Within r2SCAN+rVV10, P-3m1 HfSe2(0001) on P41212 TeO2(101), fit 2 is found to have a work of separation per unit area of 0.241 J/m^2, a shortest interatomic distance across the interface of 3.23 Å and an interfacial dipole shift of -0.121 eV.